rhombohedral Na3Sn2ClF6 (R-3c) was studied in DFT (r2SCAN), where its highest polar longitudinal optical phonon frequency equals 509 1/cm.
Within r2SCAN+U and HSE06, triclinic Zn2MnTaO6 (P1) is found to have a highest polar longitudinal optical phonon frequency of 800 1/cm.
Sr2BiAuO6 (C2/m) was studied in DFT (r2SCAN), where its highest polar longitudinal optical phonon frequency equals 692 1/cm.
Within DFT (r2SCAN), monoclinic Hf2O(AsO4)2 (C2/m) is found to have a highest polar longitudinal optical phonon frequency of 1023 1/cm.
tetragonal TmAgTe2 was studied in r2SCAN and r2SCAN+rVV10, where its highest polar longitudinal optical phonon frequency equals 167 1/cm.
SnB2O3F2 (P31m) was studied in DFT (r2SCAN), where its highest polar longitudinal optical phonon frequency equals 1203 1/cm.
Within r2SCAN+U and HSE06, LaMnTeO6 (C2/c) is found to have a highest polar longitudinal optical phonon frequency of 756 1/cm.
monoclinic CaPdF5 (C2/c) was studied in r2SCAN and HSE06, where its highest polar longitudinal optical phonon frequency equals 679 1/cm.
orthorhombic dimagnesium silicate (Cmc21) was studied in DFT (r2SCAN), where its highest polar longitudinal optical phonon frequency equals 931 1/cm.
monoclinic silver(I) selenite (P21/c) was studied in DFT (r2SCAN), where its highest polar longitudinal optical phonon frequency equals 757 1/cm.
Within r2SCAN and HSE06, trigonal BiPdTeO6 (P-31c) is found to have a highest polar longitudinal optical phonon frequency of 658 1/cm.
hexagonal yttrium hexacyanocobaltate(III) (P63/mmc) was studied in DFT (r2SCAN), where its highest polar longitudinal optical phonon frequency equals 2232 1/cm.
Within r2SCAN+U and HSE06, monoclinic CaCrF5 (C2/c) is found to have a highest polar longitudinal optical phonon frequency of 713 1/cm.
Within DFT (r2SCAN), monoclinic ordered BeSiAs1.5P0.5 (C2) is found to have a highest polar longitudinal optical phonon frequency of 575 1/cm.
trigonal LiMnFeF6 (P321) was studied in r2SCAN+U and HSE06, where its highest polar longitudinal optical phonon frequency equals 592 1/cm.
Within r2SCAN+U+rVV10 and HSE06, cubic C3H3MnNaO6 (P213) is found to have a highest polar longitudinal optical phonon frequency of 2927 1/cm.
V2O3 (C2/c) was studied in PBEsol+U, where its highest polar longitudinal optical phonon frequency equals 691 1/cm.
monoclinic Ba2Ag(PO4)2 (C2/m) was studied in r2SCAN and HSE06, where its highest polar longitudinal optical phonon frequency equals 1133 1/cm.
Within DFT (r2SCAN), CaGeO3 (I41/a) is found to have a highest polar longitudinal optical phonon frequency of 819 1/cm.
Within DFT (r2SCAN), Ba2HfTiN4 (P4mm) is found to have a highest polar longitudinal optical phonon frequency of 825 1/cm.
Zn2TiF8 (C2/m) was studied in DFT (r2SCAN), where its highest polar longitudinal optical phonon frequency equals 704 1/cm.
Within DFT (r2SCAN), tetragonal Ba2AgCuTe2F2 (P-4m2) is found to have a highest polar longitudinal optical phonon frequency of 319 1/cm.
Within DFT (r2SCAN), BiTa7O19 (P-6c2) is found to have a highest polar longitudinal optical phonon frequency of 992 1/cm.
Mn2Pd3O8 (C2/m) was studied in r2SCAN+U and HSE06, where its highest polar longitudinal optical phonon frequency equals 657 1/cm.
Within DFT (r2SCAN), CuZrNS (R-3m) is found to have a highest polar longitudinal optical phonon frequency of 654 1/cm.
ZnInGaTe2Se2 (P1) was studied in r2SCAN and r2SCAN+rVV10, where its highest polar longitudinal optical phonon frequency equals 248 1/cm.
monoclinic Mg2Pt3O8 (C2/m) was studied in DFT (r2SCAN), where its highest polar longitudinal optical phonon frequency equals 722 1/cm.
orthorhombic La2SnS5 (Pbam) was studied in DFT (r2SCAN), where its highest polar longitudinal optical phonon frequency equals 326 1/cm.
monoclinic lutetium orthoniobate (C2/m) was studied in DFT (r2SCAN), where its highest polar longitudinal optical phonon frequency equals 970 1/cm.
Within r2SCAN+U and HSE06, β-lithium vanadyl arsenate is found to have a highest polar longitudinal optical phonon frequency of 1025 1/cm.
ScNbO4 (C2/m) was studied in DFT (r2SCAN), where its highest polar longitudinal optical phonon frequency equals 997 1/cm.
Within r2SCAN and HSE06, triclinic Ag2Cu(NO3)4 (P-1) is found to have a highest polar longitudinal optical phonon frequency of 1535 1/cm.